Simulation summary

Sn3PbSe2Te2 (space group Fmm2) / rMS-RPBEl / energy of mixing ΔE_mix (reference states: Pb₂SeTe and Sn₂SeTe, both in space group Pmm2): 5.137 meV atom⁻¹
SnPbSeTe (space group C2) / r2SCAN / energy of mixing ΔE_mix (reference states: Pb₂SeTe and Sn₂SeTe, both in space group Pmm2): 0.859 meV atom⁻¹